Computed values

Formula  Space group  System  Functional  Remark  Result
amorphous In-Zn oxide (In:Zn = 5:1)  -  H atom (of a hydroxyl; nearest O at 0.992 and 1.75 Å; its O has Zn at 2.04 Å (which has 5 O), In at 2.23 Å (5 O), In at 2.36 Å (6 O)) at interstitial H (charge +1; as a hydroxyl; nearest metals Zn at 2.4 Å, In at 2.6 Å, Zn at 2.7 Å, In at 2.7 Å and In at 2.8 Å)  HSE06 on r²SCAN geometries  such values missed their lab check, which had only other elements; a learned potential made the glass  nuclear quadrupole coupling constant C_Q of ²H 0.212 MHz; quadrupolar asymmetry parameter ηQ 0.04
Al3 Ta1  No. 139  D0₂₂ lattice under equibiaxial tension in (110), out-of-plane stress relaxed  DFT-PBEsol  not checked against measurements; in r2SCAN an instability sets in before the peak  ideal biaxial tensile strength σid (first peak in true stress) 25.1 GPa; biaxial engineering strain at peak stress 18 %
hexafluorobutadiene adsorbed on hydroxylated β-Ga2O3(010), with 5.8 terminal OH and 5.8 bridging OH per nm²  -  coverage 0.73 per nm², intact  ωB97M-V//r²SCAN+rVV10  not checked against measurements  electronic adsorption energy ΔE_ads, exothermic negative -0.67 eV
hydroxylated monoclinic HfO2(-111) surface (2.3 terminal OH/nm², 2.3 bridging OH/nm²)  -  surface Hf atom (bonded to 6 O, and to Cl of the adsorbate; 1.6 Å below the adsorbate-free surface's top heavy atom) beside intact adsorbed HfCp2Cl2, coverage 0.76 × 10¹⁴ cm⁻²  HSE06 ΔSCF on r²SCAN+rVV10 geometries  its lab check passed, but had no case like this; its calibration, in a metal, may not carry over; less sure for a transition metal in a compound  BE(Hf 4f7/2) relative to E_vac of the surface prior to adsorption (single-line experimental calibration) 21.47 eV